Computed values

Within RPBE on r²SCAN geometries, lithium diffusing by the vacancy mechanism in tantalum diboride (P6/mmm) (occupying the Ta lattice site, associated with a missing Ta atom) (remark: not checked against measurements) is found to have a vacancy–solute binding energy, positive for attraction of -0.01 eV.
Potassium diffusing by the vacancy mechanism in tantalum hemicarbide (P-3m1) (occupying the Ta lattice site, associated with a missing Ta atom) was studied in RPBE on r²SCAN geometries (remark: not checked against measurements), where its vacancy–solute binding energy, positive for attraction equals 2.94 eV.
Ir migration by the vacancy mechanism in TaN (P-62m) (on Ta's site, paired with a vacancy of Ta) was studied in RPBE on r²SCAN geometries (remark: not checked against measurements; may not be converged with the cell's size), where its vacancy–solute binding energy, positive for attraction equals 0.07 eV.
Within optB86b-vdW on r²SCAN geometries, Ni migration by the vacancy mechanism in TiSi (Pnma) (on Ti's site, paired with a vacancy of Ti, axes b < c < a) (remark: not checked against measurements) is found to have a vacancy–solute binding energy, positive for attraction of 0.35 eV.